Computed values

The (111) surface of Bi2CoFeO6 (Cm) was studied in r2SCAN (remark: may be polar), where its surface energy equals 0.85 J m⁻². Within r2SCAN+rVV10 with independent particles and HSE06's gap, where absorption reaches 1 per μm, AgZn₂InTe₄ (No. 121) (gap: HSE06, wavelength: 589, thickness: 500) is found to have a photon energy at which the absorption coefficient reaches 1 μm⁻¹ of 1.59 eV. Sr₂CeNb₂N₆ (No. 139) was studied in r2SCAN, where its net magnetic moment μ equals 0.00 μ_B/atom. Within r2SCAN, Li₃RhAl₄ (No. 139) is found to have a ρ of 3.43 g/cc, a formation energy ΔEcp relative to the most competing phases of 42 meV per atom, a cohesive energy of the solid of 3.49 eV atom⁻¹ and a Fermi-level density of states of 0.24 per eV per atom. B1 calcium monosulfide was studied in r2SCAN, where its ρ equals 2.60 g/cc and its cohesive energy of the solid equals 4.98 eV atom⁻¹. As measured, it has a density of 2.58 g/cm³ (oldhamite, cubic) and a cohesive energy of 228 kcal/mol, or 4.94 eV per atom (298 K). Within r2SCAN, Zn₃MnS₄ (No. 121) is found to have a bulk modulus K of 74 GPa. La2InO2 (I4/mmm) was studied in r2SCAN, where its net magnetic moment μ equals 0.00 μ_B/atom. Within HSE06, PtGeS (Pca21) is found to have a theoretical minimum direct band gap of 2.01 eV. ZrSbSe (No. 71) was studied in r2SCAN+rVV10, where its ρ equals 6.94 g/cc, its formation energy ΔEcp relative to the most competing phases equals 16 meV per atom, its cohesive energy of the solid equals 4.93 eV atom⁻¹ and its Fermi-level density of states equals 0.16 per eV per atom. Within r2SCAN+rVV10, hexagonal Al₄SiC₄ is found to have a ρ of 3.04 g/cc, a formation energy ΔEcp relative to the most competing phases of 51 meV per atom and a cohesive energy of the solid of 5.82 eV atom⁻¹. Experimentally, Al4SiC4 (P63mc) has a density of 3.03 g/cm³ (hexagonal). Within HSE06, Cs₃Mg₂H₇ (No. 139) is found to have a theoretical E_gap of 3.84 eV. Within r2SCAN, L21 Rh₂MnAl is found to have an E_f of -0.85 eV atom⁻¹. Within r2SCAN+rVV10, AgMg2AlSe4 (Pmn21) is found to have a modulus of rigidity (G) of 17 GPa and an E-modulus of 46 GPa. Within r2SCAN, Hf₆Co₈Be₁₅ (No. 225) is found to have a highest magnetic moment on any atom of 0.62 μ_B, a magnetic polarization J of 0.15 T, an absolute value of the spin polarization at EF of 23 % and a min(E_non-FM) − EFM of 4 meV per magnetic atom. Cs2Cu3NiF10 (P-1) was studied in r2SCAN+U, where its E_f equals -2.28 eV atom⁻¹. hexagonal dipalladium silicide was studied in r2SCAN, where its E_f equals -0.68 eV atom⁻¹. As measured, Pd2Si (P-62m) has a formation enthalpy of -240.2 kJ/mol. Within r2SCAN, ScNi₅ (No. 191) is found to have a net magnetic moment μ of 0.32 μ_B/atom. Within r2SCAN, Ge₃Si (No. 115) is found to have a ρ of 4.63 g/cc, a formation energy ΔEcp relative to the most competing phases of 8 meV per atom and a cohesive energy of the solid of 4.07 eV atom⁻¹. Within r2SCAN, α-lithium alanate(112̄) surface (No. 14) is found to have a surface energy of 0.20 J m⁻². Sr2NiNbO6 (Fm-3m) was studied in r2SCAN, where its ρ equals 5.86 g/cc, its formation energy ΔEcp relative to the most competing phases equals 5 meV per atom, its cohesive energy of the solid equals 5.85 eV atom⁻¹ and its Fermi-level density of states equals 0.13 per eV per atom. Within r2SCAN, PbGa₄O₇ (No. 31) is found to have an E_f of -1.90 eV atom⁻¹. Within PBEsol, La₃Si₂ (No. 127) is found to have a volume of 26.8 Å3/atom. Within r2SCAN, Mo₃Ni₃C (No. 227) is found to have an E_f of -0.04 eV atom⁻¹. CsCl-type MgRh (No. 221) was studied in r2SCAN, where its net magnetic moment μ equals 0.00 μ_B/atom.